{"formula": "Cs2Rb2OBr2", "sg": "I4/mmm", "xc": "WC", "remark": "doubtful: it includes the strain energy of another functional's geometry", "Rb4OBr2–Cs4OBr2 mixing energy (I4/mmm endmembers as reference) [meV per atom]": -26.36}
{"formula": "orthorhombic Cs3RbOBr2", "sg": "#71", "xc": "r²SCAN", "Rb4OBr2–Cs4OBr2 mixing energy (I4/mmm endmembers as reference) [meV per atom]": -10.74}